CsPbSb (Cmc2_1, #36), temperature: 600 by a constant relaxation time in r2SCAN with spin-orbit coupling => Seebeck coefficient without doping at 600 K 15 μV/K
PbTe (P63/mmc), temperature: 600, bands: hse06 by Boltzmann transport at a constant relaxation time (r2SCAN's bands fitted to HSE06's, with spin-orbit coupling) => Seebeck coefficient without doping at 600 K -36 μV/K
Li2ZrP2 (P-3m1), temperature: 600 by a constant relaxation time in r2SCAN with spin-orbit coupling => Seebeck coefficient without doping at 600 K 1 μV/K
Ca2PtH4 (I4/mmm, #139), temperature: 600, bands: hse06 by Boltzmann transport at a constant relaxation time (r2SCAN's bands fitted to HSE06's, with spin-orbit coupling) => Seebeck coefficient without doping at 600 K -143 μV/K
InGeTe (P-3m1, #164), temperature: 600 by a constant relaxation time in r2SCAN with spin-orbit coupling => Seebeck coefficient without doping at 600 K -49 μV/K